compound, system, functional, remark, height of its centre of mass above the sheet's mid-plane [Å], lateral distance of its centre of mass from the defect's centre [Å], acute angle between the molecule's axis and the sheet's normal [degrees], Bader charge of the molecule [e], shortest distance from the molecule's N to the sheet's Mo [Å], shortest distance from the molecule's N to the sheet's S [Å]
one N2 molecule on free-standing monolayer 1H-MoS2 with a vacancy of one Mo and three of its S neighbours (cut from the upper face), in its physisorption well on the upper side, r²SCAN+rVV10, "the defect has reconstructed, with an atom moved to another site", 3.72, 1.51, 24, -0.01, 3.91, 3.57